## CoSi/InP(001) Schottky junction
r2SCAN meta-GGA results
specific interface energy γ<sub>i</sub>: 1.40 J m-2

## PtGa<sub>2</sub>/ZnTe(001) Schottky junction
r2SCAN meta-GGA results
specific interface energy γ<sub>i</sub>: 0.754 J m-2